First-principles data

* N8Ti5Y3 in #166: r2SCAN net magnetic moment μ 0.00 μB/atom
* CuGdO2 in #166, (01-12)-oriented surface: r²SCAN+U ionization potential (IP) 4.99 eV
* LaMgPd in #189: r2SCAN mass per unit volume 6.21 g/cm³, energy relative to the most stable decomposition products -9 meV per atom, energy of cohesion 3.91 eV atom⁻¹, DOS at the Fermi level 0.72 per eV per atom
* AgZn2AlTe4 in I-42m: r2SCAN average volume per atom 29.6 Å³/atom